First-principles data

Q: What does r²SCAN give for FeMn3Ta2 (space group No. 194)?
A: The energy above hull is 24 meV/atom.

Task: estimate the r²SCAN result for Rh3Pu2As (space group No. 166).
Answer: energy above hull 15 meV/atom

Task: estimate the r²SCAN result for MgIn5 (space group C2/m).
Answer: energy above hull 29 meV/atom

Q: What does r²SCAN give for LiPb(CO3)2 (space group R-3)?
A: The energy above hull is 49 meV/atom, the cohesive energy is 5.18 eV/atom, the density is 5.04 g/cm³ and the formation energy with spin-orbit coupling is -1.479 eV/atom.

Task: estimate the r2SCAN+U result for PdNiAgO4 (space group No. 74).
Answer: energy above hull 34 meV/atom

Q: What does r²SCAN give for In7Ga2 (space group P-31m)?
A: The energy above hull is 74 meV/atom.

Q: What does r2SCAN+U+rVV10 give for CoFr2Cl5 (space group No. 107)?
A: The energy above hull is 72 meV/atom, the density is 4.22 g/cm³ and the formation energy with spin-orbit coupling is -1.506 eV/atom.

Q: What does r2SCAN+rVV10 give for Ta3Pd3Te14 (space group P21/m)?
A: The energy above hull is 4 meV/atom.

Q: What does r²SCAN give for In2ZnCa8 (space group No. 71)?
A: The energy above hull is 87 meV/atom, the cohesive energy is 2.33 eV/atom, the states at Fermi level is 0.44 per eV per atom, the unenhanced Sommerfeld coefficient is 11.4 mJ/(mol K²) and the density is 2.85 g/cm³.

Q: What does r²SCAN give for Np2CrNa3N6 (space group No. 12)?
A: The energy above hull is 40 meV/atom.

Task: estimate the r²SCAN result for MnNi2Pt9 (space group P4/mmm).
Answer: energy above hull 8 meV/atom, states at Fermi level 0.94 per eV per atom and unenhanced Sommerfeld coefficient 26.5 mJ/(mol K²)

Task: estimate the r²SCAN result for Zr6BCl14 (space group No. 64).
Answer: energy above hull 0.0 meV/atom and cohesive energy 4.84 eV/atom

Task: estimate the r2SCAN+rVV10 result for BiSbPo3 (space group No. 160).
Answer: energy above hull 1 meV/atom

Task: estimate the r²SCAN result for Ca2La3N4 (space group C2/m).
Answer: energy above hull 19 meV/atom, cohesive energy 5.20 eV/atom and density 5.12 g/cm³

Q: What does r2SCAN+rVV10 give for Sr4AsS2 (space group No. 63)?
A: The energy above hull is 71 meV/atom, the cohesive energy is 4.27 eV/atom and the density is 3.78 g/cm³.

Task: estimate the r2SCAN+U result for AgNiF5 (space group C2/c).
Answer: energy above hull 19 meV/atom